Calculated properties

r2SCAN meta-GGA gives kappa-gallia (Pna2_1, #33) an elastic constant (C11) of 339 GPa, an elastic constant (C12) of 166 GPa, an elastic constant (C13) of 138 GPa, an elastic constant (C22) of 296 GPa, an elastic constant (C23) of 137 GPa and an elastic constant (C33) of 301 GPa.

r2SCAN meta-GGA gives HfNbCAs (P63mc) a states at the Fermi level per eV per atom of its element (Hf 5d) of 0.18, a states at the Fermi level per eV per atom of its element (Nb 4d) of 0.36, a states at the Fermi level per eV per atom of its element (C 2p) of 0.034, a states at the Fermi level per eV per atom of its element (As 4s) of 0.008 and a states at the Fermi level per eV per atom of its element (As 4p) of 0.049.

r2SCAN meta-GGA gives YFeSn3 (Amm2, #38) a volume of 24.1 Å³ per atom.

r2SCAN+rVV10 gives AgAs15 (P-1) a nearest neighbours (As–As) of 2.41 Å and a nearest neighbours (Ag–As) of 2.57 Å.